{"formula": "quartz (SiO2)", "sg": "#154", "case": "C–Li defect pair (C_Si–Li_i), charge 0, C1 symmetry, local vibrational mode: the 2nd highest of 3, mainly a stretch of O-C, in a phonon gap", "xc": "HSE06 at r2SCAN's lattice", "remark": "its lab check passed, but had no case like this", "vibrational frequency in the harmonic approximation [1/cm]": 1045}
{"formula": "N(CH3)3 adsorbed on W(110)", "xc": "rev-vdW-DF2", "vibrational zero-point energy change accompanying adsorption [eV]": 0.05, "Bader charge on the adsorbate (net) [e]": -0.01, "Δφ on adsorption at 1.14 nm² per adsorbate [eV]": -1.02, "highest harmonic vibrational frequency of the adsorbate [1/cm]": 3011}
{"formula": "two-atom system of uncharged V and Co in free space", "case": "lowest-energy electronic solution found", "xc": "scalar-relativistic r2SCAN", "energy gap between the two lowest electronic configurations found at 1.5 Å [eV]": 0.35, "energy gap between the two lowest electronic configurations found at 1.6 Å [eV]": 0.32, "energy gap between the two lowest electronic configurations found at 1.8 Å [eV]": 0.19}
{"formula": "Ge(100)-(2×1) surface with one OH and one H per dimer (all OH on the same side of the dimer row)", "case": "etch step (*Ge)2(*GeH)Ge(OH) + HCl(g) → (*Ge)2(*GeH)GeCl + H2O(g) (HCl replacing OH), at the Ge that starts bonded to O at 1.80, Ge at 2.44, Ge at 2.45 and Ge at 2.52 Å, whose 1.80 Å bond breaks, 1.28 nm² cell", "xc": "HSE06-D3(BJ)//r2SCAN+rVV10 with a CCSD(T) cluster correction", "remark": "r2SCAN+rVV10 missed its lab check on barriers; a higher saddle may lie on the way; the saddle covers only a later part of the step", "barrier height above the first point on the reaction path [eV]": 0.11, "TS energy relative to isolated reactants [eV]": -0.35, "largest forward energy span between any two states of the reaction profile, including desorption [eV]": 0.55}